Computed values

- CuCdZn₂O₄ in No. 156: GGA-PBE magnetization M 0.07 μ_B/atom